Na₃Sr₃Sb₂P (P6̄2m) / r2SCAN+rVV10 / per-atom electron population of the occupied Sb(5s) states 1.8 / mean energy of the filled antimony 5s states measured from the valence band edge -8.02 eV / per-atom electron population of the occupied Sb(5p) states 4.9 / mean energy of the filled antimony 5p states measured from the valence band edge -1.11 eV / per-atom electron population of the occupied P(3p) states 4.8 / mean energy of the filled phosphorus 3p states measured from the valence band edge -1.19 eV
IrWSe₄ (Cm) / r2SCAN+rVV10 / conduction-band mass along the layers 1.5 m_e / n-type DOS effective mass 6.8 m_e / effective conduction band density of states (300 K) 4.4e+20 per cm³ / energy separation to the next conduction band of the same spin 0.03 eV / mh 1.3 m_e / in-plane effective mass of holes 0.97 m_e
MoPd₄Pt₄ (I4/mmm) / r²SCAN / mean Bader charge on molybdenum atoms 1.26 e / mean Bader charge on palladium atoms -0.05 e / mean Bader charge on platinum atoms -0.26 e
Ti₅Mn₄Ir (P4/mmm) / r²SCAN / Ti–Mn nearest-neighbor distance 2.56 Å / Ti–Ir nearest-neighbor distance 2.68 Å
SrCuF5 (C2/c) / r²SCAN / Cu–F nearest-neighbor distance 1.84 Å / Sr–F nearest-neighbor distance 2.37 Å
Ca3Ag5Al6 (Pmmn) / r²SCAN / Ca 3d projected DOS at the Fermi level (states/eV per Ca atom) 0.41 / Ag 4d projected DOS at the Fermi level (states/eV per Ag atom) 0.058 / Al 3p projected DOS at the Fermi level (states/eV per Al atom) 0.45
SrPdZnSb2 (P4/nmm) / r²SCAN / mean imaginary part of the interband dielectric function from 800 to 2500 nm 14
C14H8N2O6U (P-1) / r2SCAN+rVV10 / electron mass 23° off the [011] direction 10 m_e / me* (18° from [100]) 32 m_e
Nb₃Cu₂ (I4/mmm) / r²SCAN (remark: metallic, and in good metals electrons carry most of the heat) / electronic thermal conductivity LσT at room temperature (Wiedemann–Franz) 34 W m⁻¹ K⁻¹ / B/G 2.88 / longitudinal sound velocity 5.40 km/s / S-wave velocity VS 2.63 km/s / mean sound velocity vm 2.96 km/s / TD 352 K / glass limit of κ_lat 0.95 W m⁻¹ K⁻¹
Tl₂LaPrS₄ (P2/m) / r2SCAN+rVV10 / conduction-band effective mass along b 0.85 m_e / me* (3° from [100]) 0.94 m_e / electron effective mass at 3° from the normal to the ab plane 3.5 m_e
CrP₂F (Cmcm) / r²SCAN / per-atom electron population of the occupied Cr(3d) states 4.6 / centre of gravity of the occupied Cr 3d states with respect to the Fermi energy -2.46 eV / per-atom electron population of the occupied P(3p) states 3.2 / centre of gravity of the occupied P 3p states with respect to the Fermi energy -4.84 eV / per-atom electron population of the occupied F(2p) states 5.7 / centre of gravity of the occupied F 2p states with respect to the Fermi energy -7.62 eV
AuIn₂Se₄ (I4̄) / r2SCAN+rVV10 / Au 5d projected DOS at the Fermi level (states/eV per Au atom) 1.09 / In 5s projected DOS at the Fermi level (states/eV per In atom) 0.017 / In 5p projected DOS at the Fermi level (states/eV per In atom) 0.069 / Se 4p projected DOS at the Fermi level (states/eV per Se atom) 0.98